Calculated properties

r²SCAN run on BiAg₂Ca₂Sb (Pmc2₁) finished: mass density = 6.731 g/cm^3, avg. NN distance rNN = 2.997 Å, a-axis length = 4.625 Å, unit cell dimension b = 8.591 Å, lattice constant c = 7.782 Å, Sb–neighbour distance averaged over the 9 closest atoms = 3.092 Å
r²SCAN run on PdCuAg6 (Fmmm) finished: mass density = 10.41 g/cm^3, avg. NN distance rNN = 2.796 Å, Ag–neighbour distance averaged over the 12 closest atoms = 2.861 Å
HSE run on ordered Cs₀.₂₅Rb₀.₇₅MgP (I4mm) finished: mass density = 3.069 g/cm^3, avg. NN distance rNN = 2.927 Å, a-axis length = 6.356 Å, lattice constant c = 16.35 Å, Cs–neighbour distance averaged over the 18 closest atoms = 3.956 Å, Rb–neighbour distance averaged over the 18 closest atoms = 3.925 Å
r²SCAN run on Sn3GeC4 (Cm) finished: mass density = 4.689 g/cm^3, avg. NN distance rNN = 1.738 Å, a-axis length = 9.040 Å, unit cell dimension b = 7.055 Å, lattice constant c = 5.765 Å, angle between the a and c axes of the conventional cell = 113.3 degrees
HSE run on Mg₃CaF₈ (Pm3̄m) finished: mass density = 3.358 g/cm^3, avg. NN distance rNN = 2.184 Å, a-axis length = 5.079 Å, Ca–neighbour distance averaged over the 8 closest atoms = 2.274 Å, Mg–neighbour distance averaged over the 8 closest atoms = 2.176 Å
GGA-PBEsol run on RhCoMgCa₂ (C2/c) finished: mass density = 4.301 g/cm^3, avg. NN distance rNN = 2.690 Å, a-axis length = 9.894 Å, unit cell dimension b = 5.289 Å, lattice constant c = 8.772 Å, angle between the a and c axes of the conventional cell = 116.4 degrees
r²SCAN run on ordered Hf₀.₅Zr₀.₅RhCuZn (C222) finished: mass density = 10.16 g/cm^3, avg. NN distance rNN = 2.735 Å, Hf–neighbour distance averaged over the 12 closest atoms = 2.764 Å, Zr–neighbour distance averaged over the 12 closest atoms = 2.774 Å
rev-vdW-DF2 run on SnW₂Te₂S₂Se₂ (P1) finished: mass density = 7.327 g/cm^3, avg. NN distance rNN = 2.538 Å, a-axis length = 6.791 Å, unit cell dimension b = 7.678 Å, lattice constant c = 9.732 Å, S–neighbour distance averaged over the 3 closest atoms = 2.545 Å